Calculations on Nb-site Ga in amorphous Ni60Nb40 (unweighted average over sites) with r²SCAN (remark: this method missed its lab check; a learned potential made the glass; only 1 site gave a value; sites were chosen for an easy hop of the host's atom) yield a difference in vacancy-mediated diffusion activation energy from Nb self-diffusion, taken as barrier difference less vacancy binding energy of -0.34 eV.
With RPBE on r2SCAN geometries, we obtain for Nb-site Sn in amorphous Ni60Nb40 (unweighted average over sites) (remark: the same calculation in r2SCAN missed its lab check; a learned potential made the glass; only 1 site gave a value; sites were chosen for an easy hop of the host's atom) a difference in vacancy-mediated diffusion activation energy from Nb self-diffusion, taken as barrier difference less vacancy binding energy of -0.39 eV.